MgGa2GeN4 in I-42m, interstitial F by r2SCAN -> binding energy of one added F atom -0.40 eV, volume that one added F atom takes up 10.8 Å³, change of the cell's net moment with one F atom added 1 μB
MnCuAs in Pnma, interstitial F by r2SCAN (remark: may include the filling of a band, with a doubt in its output) -> binding energy of one added F atom 1.85 eV
In2Se2S in I41md, interstitial F by r²SCAN+rVV10 (remark: may include the filling of a band) -> binding energy of one added F atom 2.24 eV
monoclinic Zr₈C₄O₃ in C2/m, interstitial F atom by PBEsol -> binding energy of one added F atom 3.15 eV, volume that one added F atom takes up 3.6 Å³, change of the cell's net moment with one F atom added 0.00 μB